Calculated properties

| Compound | Space group | Case | Method | Remark | Result | lab value |
|---|---|---|---|---|---|---|
| ordered Ta₀.₅Nb₂.₅Ir | I4/mmm | - | r2SCAN meta-GGA | without LO-TO splitting | top zone-centre optical mode 235 cm^-1 | - |
| defect stannite ZnGa₂S₄ | - | - | HSE06 hybrid DFT | - | calculated energy gap 3.10 eV | - |
| CoPt | Pmma | - | OFR2 | not the ground state | DOS near EF (about ±0.4 eV) 1.114 states/eV per atom; largest atomic spin magnetic moment 1.999 Bohr magnetons | CoPt (CuAuI type, P4/mmm): ordered moment = 1.6 μB (for Co, atomically ordered) |
| RbAg₂RhF₆ | R3̄ | - | r2SCANh | - | calculated energy gap 3.24 eV | - |
| cassiterite (SnO₂) | - | -1% biaxial strain in the (110) plane | PBEsol+D3 | - | calculated smallest direct gap 1.166 eV | unstrained SnO2 (P42/mnm): band gap = 3.6 eV (bulk) |
| B₃AlN₂As₂ | Cm | - | GGA-PBEsol | - | mean radius of the first coordination shell around the boron site 1.769 angstrom | - |
| NbMoSSe₃ | P3m1 | - | rVV10 | - | heat of formation -0.76 eV per atom | - |
| Fe₂GaV | Fm3̄m | -1.5% biaxial strain in the (001) plane | HSE06 hybrid DFT | - | lowest optical-branch frequency at the BZ center (negative for an imaginary mode) 225.5 cm^-1 | - |
| Mg₃Ni₂Pd₄Sb₃ | Imm2 | - | r2SCAN meta-GGA | - | cell volume per atom 16.2 Å^3/atom | - |
| Rb₂Li₂ThO₄ | C2/m | +0.75% biaxial strain in the (010) plane | MACE-MPA-0 (machine-learned potential) | - | strain-induced change in total energy 0.673 meV/atom; half-trace of the in-plane stress tensor (compression negative) 0.843 GPa | - |
| Cu2TeI6 | R-3 | - | BEEF-vdW | - | cell volume per atom 41.0 Å^3/atom | - |
| B2NP | I-42d | at 3 GPa | r2SCAN meta-GGA | without LO-TO splitting | top zone-centre optical mode 942 cm^-1 | - |
| VZn₃Cu₂ | P4/mmm | - | GGA-PBEsol | - | cell volume per atom 12.5 Å^3/atom | - |
| In4Sb3P | Cm | +1% uniaxial strain along [001] | GGA-PBEsol | - | calculated energy gap 0.00 eV | - |
| ZrTi₄Mn | P1̄ | - | GGA-PBEsol | - | cell volume per atom 16.3 Å^3/atom | - |
| NaGaH₄ | F4̄3m | - | GAM | - | lowest optical-branch frequency at the BZ center (negative for an imaginary mode) -398.5 cm^-1; average high-frequency dielectric constant 2.864; directionally averaged long-wavelength refractive index 1.692; double refraction (ne − no) 0.000 | - |
| TaRhIr₂ | P4/mmm | - | MS-PBEl | doubtful: it includes the strain energy of another functional's geometry | heat of formation -0.70 eV per atom | - |
| ScSi | Pnma | on the lattice of TiSi | TPSS | - | DOS near EF (about ±0.2 eV) 0.532 states/eV per atom | - |
| W3Mo3Al2C4 | P-3m1 | - | PET-OMat-S (machine-learned potential) | - | compression modulus 218 GPa | - |
| AgGaSe₂ | P4̄m2 | +0.8% uniaxial strain along [110] | GW (G₀W₀@r2SCAN) | - | calculated smallest direct gap 0.827 eV | unstrained AgGaSe2 (chalcopyrite, I-42d): band gap = 1.8 eV (298 K, direct) |
| Ag2B2Te3Se | C2 | - | optB88-vdW | doubtful: it includes the strain energy of another functional's geometry | mixing energy relative to AgBSe₂ and AgBTe₂ in the I4̄2d structure 7.365 meV/atom | - |
| Ba3SiSe5 | I4/mcm | - | DFT-LDA | doubtful: it includes the strain energy of another functional's geometry | heat of formation -1.57 eV per atom | - |
| ordered Cd₀.₅Mg₀.₅O | P6₃/mmc | - | GGA-PBEsol | - | lowest optical-branch frequency at the BZ center (negative for an imaginary mode) -149.0 cm^-1 | - |
| Hf₂VTiN₄ | Pmm2 | - | GGA-PBEsol | - | DOS near EF (about ±0.2 eV) 0.464 states/eV per atom; spin polarization near EF 13.12 %; Hill-averaged shear modulus GH 154.0 GPa; Hill Young's modulus EH 388.2 GPa; largest atomic spin magnetic moment 0.460 Bohr magnetons; Hill-averaged Poisson ratio 0.260 | - |